Computed values

Calculations on an O atom (bonded to 2 In, 1 Ga and 1 Zn at 1.87 to 2.38 Å) in amorphous In-Ga-Zn-O (In:Ga:Zn = 2:1:2) (quenched structure 5, no defects) with HSE06 on r²SCAN geometries (remark: such values missed their lab check; a learned potential made the glass) yield a nuclear quadrupole coupling constant C_Q of ¹⁷O of 3.66 MHz.